| Crystal | Space group | Case | Method | Remark | Largest eigenvalue of the on-site force-constant matrix (all other atoms held fixed) [eV/Å²] | Middle eigenvalue of the on-site force-constant matrix with all other atoms held fixed [eV/Å²] | on-site force constant along the softest direction (all other atoms fixed) [eV/Å²] |
|---|---|---|---|---|---|---|---|
| aluminum nitride | - | O_{N}–Va_{N} pair, charge -2, Cs symmetry, atom: the defect's O, with 3 Al as neighbours | r²SCAN | - | 23.2 | 15.3 | 6.00 |
| HfO2 | Pca21 | N on O's site next to Sr on Hf's site, charge -1, at a 3-fold site of O, C1 symmetry, atom: the defect's N, with 1 O, 3 Hf and 1 Sr as neighbours | r²SCAN | - | 26.4 | 19.0 | 6.32 |
| indium phosphide | - | Pᵢ, charge -1, C2 symmetry, atom: the defect's P, with 1 P and 2 In as neighbours | r²SCAN | may depend on the cell's size and k-points | 16.5 | 10.5 | 5.36 |